DFT results

| crystal | case | method | remark | energy difference relative to the AbC AcB configuration under an applied vertical field of 2 V/nm [meV per unit cell] |
|---|---|---|---|---|
| 180°-twisted SnSe2 bilayer shifted halfway from AbC AcB to AbC BaC stacking | stacking read from the bottom up, capitals denote anions, perpendicular displacement field D/ε0, positive from bottom to top, ions clamped | r2SCAN+rVV10 | not checked against measurements | 19.81 |
| 180°-twisted HfS2 bilayer shifted halfway from AbC AcB to AbC BaC stacking | stacking read from the bottom up, capitals denote anions, perpendicular displacement field D/ε0, positive from bottom to top, ions clamped | r2SCAN+rVV10 | not checked against measurements | 12.16 |